Simulation summary

crystal	symmetry	system	theory	remark	defect formation energy [eV]
ordered PbS0.25Se0.25Te0.5	P2/m, #10	Va_Pb× defect (next to 1 S, 2 Se and 3 Te), 32-atom supercell, referenced to the pure elements	hybrid DFT (HSE06)	doubtful: it includes the strain energy of another functional's geometry	2.68
ScHf5N6	C2/m	neutral N vacancy (site 2 of 2), 36-atom cell, from the pure elements	DFT-PBEsol	doubtful	3.55
S8V9	P1, #1	Va_V× defect (site 5 of 9), 34-site supercell, μ_V at the V-rich limit	DFT (LDA)	doubtful: it includes the strain energy of another functional's geometry	2.15
Ge4Ta3Ti3	C2, #5	Ge_Ta× defect (6-fold site), 30-atom supercell, referenced to the pure elements	DFT (r2SCAN)	-	3.41